{"formula": "CaAu₄Cd₂", "sg": "I4/mmm", "case": "DFT-r2SCAN optimised crystal structure", "xc": "HSE06", "ρ₀λ product along a (constant mean free path approximation) [×10⁻¹⁶ Ω m²]": 14.5, "ρ₀λ product along c (constant mean free path approximation) [×10⁻¹⁶ Ω m²]": 16.3, "ρλ (constant λ, from direction-averaged σ) [×10⁻¹⁶ Ω m²]": 15.1}
{"formula": "amorphous In-Zn mixed oxide with a molar In-to-Zn ratio of 1:3", "case": "Zn atom (bonded to 4 O at 1.93 to 2.04 Å), sample 3, generated by quenching, no defect introduced", "xc": "LAK on r2SCAN geometries", "remark": "such values missed their lab check; a learned potential made the glass", "⁶⁷Zn NQCC (C_Q) [MHz]": 23.5}
{"formula": "bulk ZrF₄ crystal", "sg": "C2/c", "case": "etch reaction ZrF4(s) + 3 H(Me2amd)(g) → ZrF(Me2amd)3(g) + 3 HF(g) (Me2amd = N,N'-dimethylacetamidinate)", "xc": "RPBE//r2SCAN+rVV10", "remark": "only r2SCAN+rVV10 has a lab check's verdict", "overall ΔE per removed atom [eV]": 2.98}
{"formula": "amorphous In-Ga mixed oxide with a molar In-to-Ga ratio of 1:5", "case": "O atom (bonded to 3 Ga; 2.71 Å from the defect) at an O vacancy holding one H (charge -1; as H on metal; the missing O was bonded to 3 Ga; nearest metals Ga at 1.8 Å, Ga at 1.9 Å, Ga at 2.2 Å, Ga at 3.3 Å and Ga at 3.9 Å)", "xc": "r2SCAN", "remark": "not checked against measurements; a learned potential made the glass; metals trap two of the electrons, and in HSE06 such forms are almost never as stable as charge +1; without the cell's charged background, about 0.2 eV higher per unit of positive charge; with the core hole its sign may differ", "initial-state contribution to the O 1s binding energy shift from the average over O atoms in the defect-free film [eV]": -0.10, "O 1s binding energy shift in the initial-state approximation, relative to the same atom without the defect [eV]": 0.11}